crystal; symmetry; theory; remark; alloy formation enthalpy from the Cmcm parent compounds CsYZnSe3 and CsYMgSe3 [meV/atom]
Cs2 Mg1 Se6 Y2 Zn1; #38; HSE06; doubtful: it includes the strain energy of another functional's geometry; 0.276